Computed values

PuBi2 (#63) / r²SCAN+rVV10 / largest atomic moment: 5.26 μB / magnetisation: 0.00 T / size of the spin polarisation at Fermi level: 0.00 % / lead of parallel spins over the best other order: -51 meV per magnetic atom
Pd32Ga3Te9 (#146) / r²SCAN / bulk modulus: 142 GPa
RhBr3 (P63/mcm), (10-10) surface / r²SCAN+U+rVV10 / ionization potential: 6.28 eV
Cs2TiI6 (Fm-3m), temperature: 600, doping: 21 / a constant relaxation time in r²SCAN with spin-orbit coupling / Seebeck coefficient with 10²¹ electrons per cm³ at 600 K from the bands alone: -163 μV/K / Seebeck coefficient with 10²¹ holes per cm³ at 600 K from the bands alone: 150 μV/K
Sr2YSbO6 (Fm-3m) / r²SCAN / bulk modulus: 147 GPa
NaInGeSe4 (I-4) / r²SCAN+rVV10 / density: 4.54 g/cm³ / energy above competing phases: 13 meV/atom / cohesive energy: 3.35 eV/atom
Y4NiS3 (#13), (111) slab, spin-restricted / r²SCAN / work function: 2.80 eV
BeCdSn2Sb4 (#121) / r²SCAN+rVV10 / free path beyond which half of the heat is carried at 300 K by the Boltzmann equation in r2SCAN: 330.7 nm / share of the heat-carrying phonons' scattering that is by four-phonon collisions at 300 K by the Boltzmann equation in r2SCAN: 14.0 % / rise in the lattice thermal conductivity in r2SCAN with dispersion forces at 300 K with one isotope of each element: 1.8 %